Simulation summary

At the r²SCAN level, La2PtTe (R-3m) shows a formation energy from the elements of -1.54 eV atom⁻¹.

According to WC, NbRh3In2 (P4/mmm) (remark: doubtful: it includes the strain energy of another functional's geometry) has a formation energy from the elements of -0.44 eV atom⁻¹.

At the PET-MAD-S 1.6 (machine-learned potential) level, NaK$_2$H$_3$F$_6$ (C2/m, monoclinic) shows a formation energy from the elements of -2.41 eV atom⁻¹.

According to r²SCAN, ordered InAs$_{0.625}$Sb$_{0.375}$ (R3m, rhombohedral) has a formation energy from the elements of -0.31 eV atom⁻¹.

According to LDA, Pd$_2$CaSrO$_6$ (Amm2, orthorhombic) has a formation energy from the elements of -1.88 eV atom⁻¹.

At the LDA level, ScNa₂SbSe₄ (P2/m) shows a formation energy from the elements of -1.12 eV atom⁻¹.

At the WC level, Li5BiF8 (C2/m) shows a formation energy from the elements of -2.80 eV atom⁻¹.

According to r2SCAN+SOC, Sr$_3$PBr$_3$ (Pm-3m, cubic) has a formation energy from the elements of -2.17 eV atom⁻¹.